Simulation summary

Within r2SCAN+rVV10, Ti2NbPd in P4/mmm is found to have a heat of formation of -0.3 eV per atom.
Within r²SCAN, Zr2MnFe3 in R-3m is found to have a heat of formation of -0.2 eV per atom.